{"formula": "Mg2PoBr2", "sg": "R-3m", "xc": "HSE06+D3", "calculated E_gap [eV]": 1.54}
{"formula": "FeOCl-type ScOCl", "sg": "Pmmn", "xc": "DFT-HSE06", "magnetic moment per atom [μB per atom]": 0.00}
{"formula": "BaSi3", "sg": "P21/m", "xc": "r2SCAN+rVV10", "ħω_p (max) [eV]": 4.95, "ωp,max/ωp,mid": 2.5}
{"formula": "O3-ScNaO2", "xc": "DFT-r2SCAN", "highest zone-centre vibrational wavenumber excluding the longitudinal-optical (LO) shift [cm-1]": 542, "phonon frequency ω of the strongest Raman-active mode with 120 < ω < 400 cm⁻¹ [cm-1]": 388, "absolute Raman efficiency of the dominant line in the 120–400 cm⁻¹ window [10⁻⁹ per cm and steradian]": 135.8, "combined scattering efficiency of all Raman peaks from 120 to 400 cm⁻¹ (longitudinal optical phonons omitted) [10⁻⁹ per cm and steradian]": 135.8, "area of the most intense Raman band in the 120–400 cm⁻¹ range as a percentage of the full-spectrum area [%]": 81}